DFT results

r2SCAN+rVV10 run on Cd11Zn4HfTe16 (I-42m) finished: computed bandgap = 0.00 eV
hybrid DFT (HSE06) run on K3Tl(SeO3)2 (P-3) finished: computed bandgap = 4.50 eV
G0W0 with spin-orbit coupling run on BaSn(BO3)2 (R-3) finished: computed bandgap = 6.80 eV
DD-r2SCANH with spin-orbit coupling run on monoclinic LiSb₃O₈ (P2₁/c) finished: computed bandgap = 4.21 eV
hybrid DFT (HSE06) run on tetragonal Ca₂Mg₂As₂O (I4/mmm) finished: computed bandgap = 1.74 eV
rev-vdW-DF2 run on monoclinic NbSe₅ (C2/m) finished: computed bandgap = 0.00 eV
hybrid DFT (HSE06) run on trigonal BiCuTe₂ (P3m1) finished: computed bandgap = 1.04 eV
G0W0 with spin-orbit coupling run on monoclinic distrontium diborate (P2₁/c) finished: computed bandgap = 7.35 eV